According to HSE06-D3(BJ)//r2SCAN+rVV10, PH3 adsorbed on methylated amorphous SiO2 (a model of SiOCH), with 2.8 Si-CH3 and 1.4 OH per nm² (1.45 nm² cell) (remark: not checked against measurements; one patch of a glass that a learned potential made; the slab may have a lower form) has a molecular adsorption energy (negative if bound) of -0.51 eV.